Task: estimate the DD-r2SCAN + one-dimensional multiphonon theory with HSE06 coupling result for Mn on Si's site in diamond cubic Si in Fd-3m (net spin 3 μB at charge 0 and 4 μB at charge -1) (remark: may be a broken-symmetry spin state; from an extrapolated curve; other routes probably dominate; such values missed their lab check badly, and real capture can be far faster).
Answer: direct MPE electron capture cross section at 300 K (initial charge 0) 7.3e-21 cm² and σp(T = 300 K) for direct multiphonon capture of a hole at a defect of charge -1 2.6e-22 cm²

Task: estimate the RPBE//rev-vdW-DF2 result for CO2 bound to the silicon-terminated (10-11) face of hexagonal-phase MoSi2 (remark: the same calculation in rev-vdW-DF2 missed its lab check).
Answer: adsorption energy ΔE_ads (exothermic negative) 0.27 eV and energy of formation from H2O(g), CH4(g) and H2(g) 2.29 eV